Computed values

With PBE+D4, we obtain for zinc-blende boron nitride (-1.5% axial strain in the [111] direction) a theoretical band-gap energy of 4.41 eV. In experiments on unstrained BN (cubic, F-43m), the band gap is 6.17 eV (single crystal, indirect, estimated from luminescence, cathodoluminescence).
With PBEsol+SOC, we obtain for B32 GaLi (with the lattice vectors of LiAl) a Fermi velocity averaged over the Fermi surface of 6.279 10⁵ m/s.
Calculations on monoclinic BaCrCuF<sub>7</sub> (space group C2) with PBE+U yield a net magnetization of 0.20 μB per atom.
With MACE-MPA-0 (machine-learned potential), we obtain for rhombohedral GeS<sub>3</sub>Sr (space group R32) a wavenumber of the lowest-lying optical phonon at the Brillouin zone centre (negative if imaginary) of 30.22 1/cm.
Calculations on rhombohedral copper aluminum sulfide (space group R3m) with PBE yield a density ρ of 3.355 g/cm³, an avg. NN distance r<sub>NN</sub> of 2.251 Å, an a-axis lattice constant of 3.808 Å, a lattice parameter c of 18.28 Å and a d<sub>avg</sub> (Al site to first-shell neighbours) of 2.178 Å. In the lab, CuAlS2 (I-42d) shows a density of 3.45 g/cm³.
Calculations on monoclinic O<sub>4</sub>TiV (space group P2<sub>1</sub>/c) (-0.5% biaxial strain parallel to (001)) with TPSS yield a theoretical band-gap energy of 0.00 eV.
With PBE, we obtain for tetragonal Ge<sub>2</sub>O<sub>6</sub>TiZr (space group I4mm) (remark: doubtful: it relaxed to a cell whose proportions differ from the given one's by over 8%; without LO-TO splitting) a maximum zone-center phonon frequency (no LO-TO splitting) of 842 1/cm.
Calculations on Ba3Sn2 (space group P43212) (-0.5% uniaxial strain along [001]) with r2SCAN yield a ΔE vs. the undeformed cell of 0.198 meV atom⁻¹ and a σ (uniaxial, tension positive) of -0.243 GPa.
Calculations on La4Y2O9 (space group R3) (-1% biaxial strain in the (0001) plane) with MACE-MPA-0 (machine-learned potential) yield a ΔE vs. the undeformed cell of 2.278 meV atom⁻¹ and a ⟨σ<sub>∥</sub>⟩ (tension positive) of -2.356 GPa.
With r2SCAN, we obtain for rhombohedral Nb<sub>3</sub>O<sub>6</sub>Sr (space group R3m) an electronic density of states near the Fermi level (within about 0.2 eV) of 0.407 states/eV per atom.
With LDA, we obtain for CsTlIBr (space group P4/mmm) (remark: without LO-TO splitting) a maximum zone-center phonon frequency (no LO-TO splitting) of 112 1/cm.
With PBEsol, we obtain for orthorhombic Br<sub>3</sub>Cl<sub>3</sub>Cs<sub>2</sub>In<sub>2</sub> (space group Fmm2) a harmonic average of the effective mass of holes over crystal directions of 0.498 m0.
Calculations on tetragonal Cd<sub>2</sub>PtZn (space group P4/mmm) (-3.6% biaxial strain parallel to (001)) with PBEsol yield an a-axis lattice constant of 3.360 Å, a lattice parameter c of 5.937 Å, a density ρ of 12.02 g/cm³, an avg. NN distance r<sub>NN</sub> of 2.800 Å, a minimum first-shell distance around Pt of 2.798 Å and a maximum first-shell Pt–neighbour separation r<sub>max</sub> of 2.969 Å.
With r²SCAN+SOC, we obtain for TaNbN2 (space group P3m1) (remark: doubtful: it includes the strain energy of another functional's geometry) a heat of formation of -0.90 eV per atom.
Calculations on LaPt4In (space group F-43m) (+1% biaxial strain in the (001) plane, other dimensions held) with PW91 yield an electronic density of states near the Fermi level (within about 0.2 eV) of 0.459 states/eV per atom.
Calculations on a sheet of BiSbSnTe<sub>4</sub> (ε<sub>biax</sub> = +1.5% in plane) with PET-OMAD-S (machine-learned potential) yield a wavenumber of the lowest-lying optical phonon at the Brillouin zone centre (negative if imaginary) of 28.27 1/cm.